DFT results

When an O atom (bonded to 4 In; 2.63 Å from the defect) at an O vacancy (charge 0; the missing O was bonded to 3 In and 1 Zn; nearest metals In at 1.2 Å, In at 2.2 Å, In at 2.4 Å, Zn at 2.6 Å and In at 3.6 Å) in amorphous In-Zn-O with In:Zn = 2:1 is calculated with r²SCAN (remark: such values missed their lab check; a learned potential made the glass; it may ionize in a larger cell), the quadrupole coupling C_Q of ¹⁷O is -1.92 MHz and the field-gradient asymmetry η is 0.59.
We ran r2SCAN on HSE06 geometries on substitutional Pt adjacent to Li at an interstitial site in elemental silicon (charge 0, spin 1/2, about C1 symmetry, nucleus: Si with 3 Si at 2.35 to 2.38 Å, 1 Pt at 2.36 Å and 1 Li at 2.67 Å, 2.36 Å from the atom with the most spin) (remark: the ground state is unsure; the isotropic part lacks core polarization) and found that its isotropic ²⁹Si hyperfine coupling a is -98.0 MHz and its axial ²⁹Si hyperfine coupling b (A∥ = a + 2b) is -19.2 MHz.
When CH2C(ads) → CHC(ads) + H(ads) on NiSi(010) (Ni/Si termination, b < a < c) is calculated with harmonic transition-state theory on r2SCAN+rVV10//rev-vdW-DF2 (remark: the same calculation in rev-vdW-DF2 missed its lab check on barriers), the log10 of the forward rate constant in s⁻¹ (200 °C) is -0.8, the log10 of the forward rate constant in s⁻¹ (300 °C) is 1.7, the log10 of the forward rate constant in s⁻¹ (400 °C) is 3.4 and the log10 of the backward rate constant in s⁻¹ (300 °C, per site at unit coverages) is 6.2.
When Mo on Al's site in wurtzite AlN [P63mc] (charge 0, spin 1/2, about Cs symmetry, nucleus: Al with 4 N at 1.87 to 1.91 Å, 3.3 Å from the atom with the most spin, mean of 2 alike) is calculated with r2SCAN on HSE06 geometries (remark: the ground state is unsure), the net spin on the atom (in its Voronoi cell) is 0.002 electrons.
We ran PBEsol on HSE06 geometries on Ga-site Fe adjacent to Ga-site Si in gallium(III) nitride (charge +1, spin 5/2, about C1 symmetry, nucleus: Ga with 4 N at 1.94 to 1.96 Å, 3.18 Å from the atom with the most spin) (remark: the isotropic part lacks core polarization) and found that its isotropic ⁶⁹Ga hyperfine coupling a is 9.63 MHz and its axial ⁶⁹Ga hyperfine coupling b (A∥ = a + 2b) is 1.36 MHz.
We ran RPBE//rev-vdW-DF2 on the fragmentation SiH2OCH3(a) → CH3O(a) + SiH2(a) on (210)-oriented HfSi with silicon termination (axis convention b < c < a) and found that its activation barrier from the adsorbed reactant is 0.46 eV.
When the band of the Si-C stretch of CH3 bonded to Si (one mode per cell) at the reacting site after the step O-H* + HfCl4 → O-HfCl3* + HCl on α-cristobalite SiO2(101) with 2.4 OSiMe3 and 2.4 OH per nm² (1.6 nm² cell) is calculated with PBEsol (remark: one of several forms of this termination; the product may have lower forms), the mean length of the stretching bonds is 1.872 Å.
When amorphous gallium zinc oxide (1:5 Ga:Zn) with one O replaced by Cl (at an O site with original bond lengths of 1.80 and 1.82 Å (Ga–O) and 1.96 Å (Zn–O)) is calculated with HSE06 (remark: a learned potential made the glass; not checked against measurements; one site in one model; one of its charges may have a lower form; the ion has left its site, so it's more like an interstitial near a neutral vacancy; includes a lasting rearrangement of the glass), the transition level below conduction band (+1/-1) is -0.47 eV.